Calculated properties

| Crystal | Space group | System | Theory | Result |
|---|---|---|---|---|
| Hg₂Zn₂OF₆ | Fd3̄m, No. 227 | neutral O interstitial (Oᵢ), 44-atom supercell, elemental reference states | SevenNet-0 (machine-learned potential) | formation energy 0.96 eV |
| (010)-oriented Ta₅Rh surface | Cmmm, No. 65 | 20.3 Å slab | PET-MAD-S 1.6 (machine-learned potential) | surface energy 2.93 J/m² |